At the RPBE//r²SCAN+rVV10 level, the etch step (*Ge)2(*GeH)GeCl + HCl(g) → (*Ge)(*GeH)GeCl2 + *GeH (HCl breaking the Ge-Ge back bond) on Ge(100)-(2×1), with one H on each dimer atom (1.28 nm² cell) (remark: not checked against measurements) shows an E$_{ads}$ of the reactant (negative if bound) of 0.12 eV and an E(product) − E(separated reactants) of 0.62 eV.